DFT results

Crystal & Symmetry & Case & Functional & Remark & Result \\
\hline
zinc-blende Ge$_{0.5}$Si$_{0.5}$ & - & Co$_\text{i}$ & G0W0 from r²SCAN + r²SCAN relaxation energies & a lower state may be missing; less sure for a partly filled d or f shell; a charge may not be stable; a doubtful quasiparticle; not converged with the cell's size; not checked against measurements & (0/-1) level relative to the valence band maximum 0.99 eV \\
interstitial Al in OSG (SiCOH) (a quarter of bridging linkages CH$_2$) & - & mean over cells' lowest sites & DD-PBE0 on r²SCAN geometries & not checked against measurements; the glass is a bond-switching model & (+3/+1) level relative to the valence band maximum 2.16 eV; (+1/0) level relative to the valence band maximum 5.91 eV \\
ordered Ga$_{0.125}$Al$_{0.875}$N & Cm, #8 & C$_\text{Ga}$, an ordered alloy & HSE06 & a charge may not be stable; the host's gap may be too narrow; this method missed its lab check & (+1/0) level relative to the valence band maximum 3.87 eV; (+1/0) level's depth below the conduction band minimum 1.36 eV; (0/-1) level relative to the valence band maximum 3.92 eV; (0/-1) level's depth below the conduction band minimum 1.31 eV \\
Ga_B–V_N complex in free-standing monolayer h-BN & - & - & r²SCAN+rVV10 with spin–orbit coupling & such values missed their lab check & (+1/0) level relative to the valence band maximum 1.24 eV; vacuum-aligned ε(+1/0) -4.80 eV; (0/-1) level relative to the valence band maximum 3.77 eV; vacuum-aligned ε(0/-1) -2.27 eV \\
Cu2O & Pn-3m & B on Cu's site & HSE06 & spin-orbit coupling matters here, and is left out; a charge may not be stable & (+2/+1) level relative to the valence band maximum 0.09 eV; (+2/+1) level's depth below the conduction band minimum 1.94 eV \\
an extra Ru atom in hydrogenated amorphous silicon carbonitride (SiCN:H) with 39% H & - & mean over cells' lowest sites & HSE06 on r²SCAN geometries & not checked against measurements; the glass is a bond-switching model; charge or spin leaves the guest in some cells; an electronic state is unsure; inside a band & (+3/+2) level relative to the valence band maximum -0.84 eV \\
cubic yttrium(III) oxide & - & Cu$_\text{Y}$, on the 8a site with 6 O neighbours at a mean 2.28 Å & r²SCAN with HSE06 band edges & less sure for a partly filled d or f shell; the carriers may be the host's own; a charge may not be stable; the host's gap may be too narrow; this method missed its lab check & (+2/+1) level relative to the valence band maximum 0.55 eV; (+2/+1) level's depth below the conduction band minimum 5.11 eV \\
Ag on Se's site in free-standing monolayer 2H-WSe2 & - & - & HSE06 & such values missed their lab check & (+1/0) level relative to the valence band maximum 0.72 eV; (+1/0) level's depth below the conduction band minimum 1.36 eV; vacuum-aligned ε(+1/0) -4.76 eV; (0/-1) level relative to the valence band maximum 1.67 eV; (0/-1) level's depth below the conduction band minimum 0.40 eV; vacuum-aligned ε(0/-1) -3.80 eV \\